Substitutional molybdenum in diamond (carbon) (net charge +1, 1 unpaired e⁻, 1E20 defects/cc, temperature 300 K, relaxation-time approx., free-carrier scattering omitted) was studied in PBEsol (partly with r²SCAN force constants) + T-matrix and Boltzmann transport (remark: the same calculation in r2SCAN missed its lab check on dopants that give free carriers; leaves out scattering by the defect's spin or reorientation; rough, as its electronic state depends on the k-points; sensitive to a small gap between the defect's levels), where its ν at 50% cumulative κ_L equals 15 THz and its phonon MFP Λ at κ_cum/κ_L = 50% equals 75 nm.
Within DFT-HSE06, a Si dangling bond (backed by three C) with N in place of the Si near the interface of Al2O3 on 4H-SiC(0001) (0.9 Å deep in 4H-SiC, interface 1, Si-face (0001) 4H-SiC/Al2O3) (remark: one site in one model) is found to have a total spin moment in charge state +1 of 1 Bohr magnetons, a shortest bond length of the N atom, to C, charge state +1 of 1.511 Å, a q_IAO(N), charge state +1 of 0.02 e and a highest Hirshfeld atomic spin density, on N, q = +1 of 0.45 Bohr magnetons.
aqueous [Cd(H2O)7]²⁺ (capped trigonal prismatic, singlet) was studied in B3LYP-D4/C-PCM with no outer waters, where its O–H distance for the bond involving the most positive hydrogen atom equals 0.971 Å, its ZPE equals 440.9 kJ/mol, its harmonic wavenumber of the symmetric Cd–ligand stretch equals 290 1/cm and its coordination number of Cd equals 7.
Si_Al substitutional defect at the 180° DW on (10-10) in wz-AlN (zigzag IDB* held planar during migration, -2% biaxial strain normal to the polar axis, one defect in charge state +1 per 92 Å² of boundary) was studied in r²SCAN on r²SCAN+rVV10 geometries (remark: not checked against measurements; uncorrected for its images' field, which can attract the wall), where its activation energy of the single wall step that crosses the defect, taken in the easier direction equals 4.261 eV, its energy barrier for the domain wall to step through the defect in the harder direction equals 4.383 eV, its overall energy barrier for the domain wall to pass the defect, easier direction equals 4.272 eV and its overall barrier to wall passage through the defect, higher-barrier direction equals 4.383 eV.
The reaction N-H* + HfCl4 → N-HfCl3* + HCl (first ligand exchange) on aminated monoclinic HfO2(001), with 3.8 bridging NH2 and 3.8 bridging OH per nm² (1.06 nm² cell) was studied in ωB97M-V//r²SCAN+rVV10 (remark: not checked against measurements; other bonds change too), where its overall reaction energy, from separated reactants to separated products equals -0.41 eV, its energy change from separated reactants to products still adsorbed on the surface equals -0.80 eV and its product desorption energy equals 0.39 eV.
Within r²SCAN+rVV10, a free-standing (010) film of 5 cation layers cut from antipolar orthorhombic (Pbca) Hf0.5Zr0.5O2 (indexed on a 10.0 × 5.2 × 5.1 Å cell, Hf and Zr in alternate planes, bare) (remark: the same calculation in HSE06 missed its lab check; the k-mesh can miss a band edge) is found to have a depth of the bulk valence band maximum below the higher of the two surface vacuum levels of 9.09 eV and a bulk-referenced ionization potential on the side with the lower vacuum level of 8.21 eV.
Within ωB97X-D3(BJ), gaseous MoCl4(NEt2)⁻ (triplet, anion of: tetrachloro(diethylamido)molybdenum) is found to have a maximum Hirshfeld N_α − N_β on one Cl atom of 0.10 and a Hirshfeld spin population of the diethylamido group of 0.01.
Within r²SCAN+rVV10//rev-vdW-DF2, the elementary step CFO* + * → CO* + F* on Rh(211) (remark: not checked against measurements; the slab's lower magnetic state isn't used) is found to have a reaction energy for separately adsorbed reactants and products of -1.25 eV.
The reaction Ni(C2H5)* + Cl* + C2H6(g) → Ni(C2H5)2* + HCl(g) at a top Ni atom (originally bonded to 5 Cl) on NiCl2 (10-14) (1.44 nm² supercell) was studied in HSE06-D3(BJ)//r²SCAN+rVV10 (remark: not checked against measurements; another spin state is close in energy; includes a rearrangement of the surface), where its reaction energy of ligand uptake equals 2.30 eV.
Within PBEsol ΔSCF on r²SCAN+rVV10 geometries, a Cl atom (bonded to Mo) of intact adsorbed MoO2Cl2 on bare anatase TiO2(101) (coverage 0.86 per nm²) (remark: its lab check passed, but had no case like this; partly dissociated, with a bond stretched by over 18%) is found to have a Cl 2p3/2 core-electron binding energy (CEBE) from the adsorbate-free substrate's vacuum level on a scale anchored to one measured line of 204.39 eV.
An H atom (of a hydroxyl; nearest O at 0.973 and 1.94 Å; its O has Ga at 1.91 Å (which has 5 O), In at 2.18 Å (5 O)) at interstitial H (charge -1; as a hydroxyl; nearest metals Ga at 2.4 Å, In at 2.8 Å, In at 2.8 Å, Ga at 2.9 Å and Zn at 2.9 Å) in low-density amorphous InGaZnO4 (5.53 g/cm³) was studied in DFT-r2SCAN (remark: such values missed their lab check, which had only other elements; a learned potential made the glass; it may ionize in a larger cell; metals trap two of the electrons, and in HSE06 such forms are almost never as stable as charge +1; includes a lasting rearrangement of the glass), where its ²H quadrupolar coupling constant (C_Q) equals 0.271 MHz and its quadrupole asymmetry parameter η equals 0.04.
an added Cu atom in a-Si4O5N2 (charge state +1, averaged over the lowest-energy site in each cell) was studied in DFT-r2SCAN (remark: this method missed its lab check; a learned potential made the glass), where its distance between Cu and the closest atom equals 1.88 Å.
N(CH3)2 on NiAl(110) with mixed Al/Ni termination (supercell area of 0.94 nm²) was studied in optB88-vdW//rev-vdW-DF2 (remark: not checked against measurements; the surface itself rearranges; at best metastable in rev-vdW-DF2), where its average formation energy per adsorbate at a coverage of 6.4 nm⁻², relative to gas-phase CH4, NH3 and H2 equals 2.03 eV.
IrCuAl2 in Cmme (r2SCAN structure, axes a < c < b) was studied in LAK, where its specific Sharvin conductance, (001) plane equals 0.0555 ×10¹⁵ S/m², its specific Sharvin conductance, (100) plane equals 0.103 ×10¹⁵ S/m², its specific Sharvin conductance, (010) plane equals 0.0915 ×10¹⁵ S/m², its specific Sharvin conductance, (110) plane equals 0.107 ×10¹⁵ S/m², its specific Sharvin conductance, (101) plane equals 0.0963 ×10¹⁵ S/m² and its specific Sharvin conductance, (011) plane equals 0.0712 ×10¹⁵ S/m².
the gas-phase reaction GaCl2(NHMe) → GaHCl2 + HN=CH2 was studied in PBE0-D3(BJ), where its transition-state imaginary wavenumber (magnitude) equals 676 1/cm, its r‡(C···H), breaking equals 1.692 Å, its r‡(Ga···N), breaking equals 1.995 Å and its transition-state Ga-H bond length (bond being formed) equals 1.686 Å.
the reaction CH3N* → CH2N* + H* on Si/Ti-terminated C54-TiSi2(131) (axes a < b < c) was studied in r²SCAN+rVV10//rev-vdW-DF2 (remark: not checked against measurements), where its reaction energy for separately adsorbed reactants and products equals 0.38 eV.